First-principles data

[r2SCAN+rVV10] Cs2Cr2USe6 [C2/m], at 300 K: upper cut-off frequency enclosing 50% of the integrated spectral thermal conductivity κ(ω) = 30 cm⁻¹, upper cut-off frequency enclosing 90% of the integrated spectral thermal conductivity κ(ω) = 102 cm⁻¹
[r2SCAN+rVV10] trigonal As2 Ba1 Sr2 [P-3m1], at T = 300 K: upper cut-off frequency enclosing 50% of the integrated spectral thermal conductivity κ(ω) = 41 cm⁻¹, upper cut-off frequency enclosing 90% of the integrated spectral thermal conductivity κ(ω) = 108 cm⁻¹
[DFT (r2SCAN)] zircon-type ScAsO4, at T = 300 K: upper cut-off frequency enclosing 50% of the integrated spectral thermal conductivity κ(ω) = 102 cm⁻¹, upper cut-off frequency enclosing 90% of the integrated spectral thermal conductivity κ(ω) = 261 cm⁻¹
[DFT (r2SCAN)] monoclinic Al1 Na1 O8 W2 [C2/c], at T = 300 K: upper cut-off frequency enclosing 50% of the integrated spectral thermal conductivity κ(ω) = 50 cm⁻¹, upper cut-off frequency enclosing 90% of the integrated spectral thermal conductivity κ(ω) = 295 cm⁻¹
[DFT (r2SCAN)] CaMg2Al2N4 [Cm], at 300 K: upper cut-off frequency enclosing 50% of the integrated spectral thermal conductivity κ(ω) = 107 cm⁻¹, upper cut-off frequency enclosing 90% of the integrated spectral thermal conductivity κ(ω) = 335 cm⁻¹
[DFT (r2SCAN)] monoclinic O8 Pd1 Sn2 Sr2 [C2/m], at T = 300 K: upper cut-off frequency enclosing 50% of the integrated spectral thermal conductivity κ(ω) = 56 cm⁻¹, upper cut-off frequency enclosing 90% of the integrated spectral thermal conductivity κ(ω) = 140 cm⁻¹
[DFT (r2SCAN)] YCuS2 [Pnma], at 300 K: upper cut-off frequency enclosing 50% of the integrated spectral thermal conductivity κ(ω) = 40 cm⁻¹, upper cut-off frequency enclosing 90% of the integrated spectral thermal conductivity κ(ω) = 119 cm⁻¹
[DFT (r2SCAN)] orthorhombic In1 La1 S3 [Pnma], at T = 600 K: upper cut-off frequency enclosing 50% of the integrated spectral thermal conductivity κ(ω) = 50 cm⁻¹, upper cut-off frequency enclosing 90% of the integrated spectral thermal conductivity κ(ω) = 141 cm⁻¹
[DFT (r2SCAN)] orthorhombic Al3 Ni1 [Pnma], at T = 300 K: upper cut-off frequency enclosing 50% of the integrated spectral thermal conductivity κ(ω) = 79 cm⁻¹, upper cut-off frequency enclosing 90% of the integrated spectral thermal conductivity κ(ω) = 202 cm⁻¹
[r2SCAN+U] AgCoO2 [P63/mmc], at 300 K: upper cut-off frequency enclosing 50% of the integrated spectral thermal conductivity κ(ω) = 152 cm⁻¹, upper cut-off frequency enclosing 90% of the integrated spectral thermal conductivity κ(ω) = 310 cm⁻¹
[DFT (r2SCAN)] cubic Cu7 Mn1 [Fm-3m], at T = 300 K: upper cut-off frequency enclosing 50% of the integrated spectral thermal conductivity κ(ω) = 103 cm⁻¹, upper cut-off frequency enclosing 90% of the integrated spectral thermal conductivity κ(ω) = 178 cm⁻¹
[DFT (r2SCAN)] BaCaP4O12 [P21/c], at 300 K: upper cut-off frequency enclosing 50% of the integrated spectral thermal conductivity κ(ω) = 42 cm⁻¹, upper cut-off frequency enclosing 90% of the integrated spectral thermal conductivity κ(ω) = 415 cm⁻¹
[DFT (r2SCAN)] rhombohedral Cr4 Se8 Sn1 [R-3m], at T = 300 K: upper cut-off frequency enclosing 50% of the integrated spectral thermal conductivity κ(ω) = 41 cm⁻¹, upper cut-off frequency enclosing 90% of the integrated spectral thermal conductivity κ(ω) = 82 cm⁻¹
[DFT (r2SCAN)] cubic Bi1 Ho1 Ni1 [F-43m], at T = 300 K: upper cut-off frequency enclosing 50% of the integrated spectral thermal conductivity κ(ω) = 67 cm⁻¹, upper cut-off frequency enclosing 90% of the integrated spectral thermal conductivity κ(ω) = 119 cm⁻¹
[r2SCAN+U] tetragonal F1 Mn1 O3 Sr2 [P4/nmm], at T = 300 K: upper cut-off frequency enclosing 50% of the integrated spectral thermal conductivity κ(ω) = 74 cm⁻¹, upper cut-off frequency enclosing 90% of the integrated spectral thermal conductivity κ(ω) = 373 cm⁻¹
[DFT (r2SCAN)] hexagonal O9 Sc2 Te3 [P6_3/m], at T = 300 K: upper cut-off frequency enclosing 50% of the integrated spectral thermal conductivity κ(ω) = 31 cm⁻¹, upper cut-off frequency enclosing 90% of the integrated spectral thermal conductivity κ(ω) = 136 cm⁻¹